clean (-111) face of HfO2 in the monoclinic phase, C atom (bonded to H and 2 C; one of 4 alike) of intact adsorbed benzotriazole, 0.76 nm⁻² coverage by HSE06 ΔSCF on r2SCAN+rVV10 geometries (remark: its lab check passed, but had no case like this; at best metastable, as a reacted form is lower; less sure, as electrons probably drifted into a level that the hole pulls down) → core-level C 1s binding energy (from the vacuum level of the adsorbate-free surface, calibrated to one measured line) 290.96 eV